First-principles data

1. antiparallel bilayer of GaSe-type AlS on GaS midway between AbbA BaaB and AbbA CbbC stacking, sites lettered from the bottom, anions in capitals, strained to a common lattice: DFT (LDA) (remark: not checked against measurements) E − E(AbbA BaaB) 13.54 meV per unit cell, distance from the top atomic plane of the lower layer to the bottom atomic plane of the upper layer 3.188 Å, electrostatic potential difference (vacuum above minus vacuum below) 32.2 mV
2. Ga<sub>2</sub>SeTe bilayer of GaSe-type layers in AbbA CbbC stacking, the lower layer Te-Ga-Ga-Se and the upper Se-Ga-Ga-Te from the bottom, sites lettered from the bottom, anions in capitals: r2SCAN+rVV10 (remark: not checked against measurements) E − E(AbbA BaaB) -4.87 meV per unit cell, distance from the top atomic plane of the lower layer to the bottom atomic plane of the upper layer 3.172 Å, wavenumber of the rigid-layer shear mode 14.3 cm^-1, interlayer breathing mode of rigid layers 22.1 cm^-1